{"formula": "Ni2Pt", "sg": "Immm, orthorhombic", "case": "(0 0 1) surface, 7.7 Å thick", "xc": "PBE", "remark": "doubtful: it includes the strain energy of another functional's geometry", "surface energy γ [J m⁻²]": 2.43}
{"formula": "Ga5InP6", "sg": "Cm, monoclinic", "xc": "PBEsol", "ΔHf [eV per atom]": -0.37}
{"formula": "Hf3ZrS8", "sg": "P1", "xc": "PBEsol", "directionally averaged hole effective mass (harmonic mean) [mₑ]": 0.348, "highest Γ-point phonon frequency of the simulation cell [cm^-1]": 379.2, "energy relative to the composition-weighted average of ZrS2 and HfS2 in their Pca21 forms [meV atom⁻¹]": -0.026}
{"formula": "AlGa3N4", "sg": "P-43m, cubic", "case": "neutral Al_{Ga} defect, 32-atom supercell, referenced to the pure elements", "xc": "AM05", "remark": "doubtful: it includes the strain energy of another functional's geometry", "formation energy [eV]": -1.64}
{"formula": "Cd5STe4", "sg": "R3m, rhombohedral", "case": "(11-20) surface, 4.6 Å thick", "xc": "PBE", "computed min. direct gap [eV]": 1.946}
{"formula": "NbHf2C3", "sg": "Immm, orthorhombic", "xc": "r2SCAN", "D(E) averaged from about 0.4 eV below to about 0.4 eV above EF [states/eV per atom]": 0.225}
{"formula": "Si6Ge5Sn", "sg": "P3m1, trigonal", "xc": "PBEsol0", "computed largest gap near EF [eV]": 1.406, "computed electronic gap between occupied and empty levels [eV]": 1.406}
{"formula": "Sb2Te3 (antimony telluride)", "sg": "R-3m, rhombohedral", "case": "isolated sheet, 3-layer slab", "xc": "PBE+D3(BJ)", "⟨dNN⟩ [angstrom]": 3.031, "vertical distance between the top and bottom atoms [angstrom]": 27.27, "average interlayer distance d [angstrom]": 9.955}
{"formula": "SiCO4", "sg": "C2221", "case": "(110) surface, 4.5 Å film", "xc": "SevenNet-0+D3(BJ) (machine-learned potential)", "surface energy γ [J m⁻²]": 0.62}
{"formula": "InAs (indium arsenide)", "sg": "Imm2, orthorhombic", "case": "Cd_{In} defect, +2.25% biaxial strain in the (110) plane, 1/16 doping", "xc": "PBE", "unit-cell edge length a [angstrom]": 4.300, "length of lattice vector b [angstrom]": 4.463, "c-axis length [angstrom]": 6.312, "mean dopant-site bond length (CN = 4) [angstrom]": 2.688, "relative change in mean atomic volume [%]": -0.362}
{"formula": "ZrHfS4", "sg": "P2/m, monoclinic", "case": "neutral S_{i} defect, 24-atom supercell, referenced to the pure elements", "xc": "LDA", "remark": "doubtful: it includes the strain energy of another functional's geometry", "formation energy [eV]": 0.68}
{"formula": "SnSiGeO6", "sg": "P1, triclinic", "xc": "SevenNet-0 (machine-learned potential)", "G_Hill [GPa]": 20.02, "Young's modulus (Voigt–Reuss–Hill average) [GPa]": 48.77, "highest Γ-point phonon frequency of the simulation cell [cm^-1]": 962.2, "energy relative to the composition-weighted average of SnSi2O6 and SnGe2O6 in their C2 forms [meV atom⁻¹]": 5.084, "Poisson's ratio (Hill)": 0.218, "polycrystalline P-wave velocity [km s⁻¹]": 3.816}
{"formula": "CdO", "sg": "Fm-3m", "xc": "RPBE", "remark": "doubtful", "D(E) averaged from about 0.4 eV below to about 0.4 eV above EF [states/eV per atom]": 0.049}
{"formula": "Cd3Se2Te", "sg": "Cmc21, orthorhombic", "case": "(1 1 0) surface, 13.0 Å thick", "xc": "PET-OMAD-S (machine-learned potential)", "surface energy γ [J m⁻²]": 0.26}
{"formula": "ScNbO4", "sg": "Cmc21", "xc": "LDA", "effective mass of electrons [mₑ]": 1.46}
{"formula": "WC-type niobium nitride", "case": "(11-20) surface, 7.4 Å thick", "xc": "LDA", "workfunction [eV]": 4.33, "measured": "NbN (phase not stated): work function 3.92 eV"}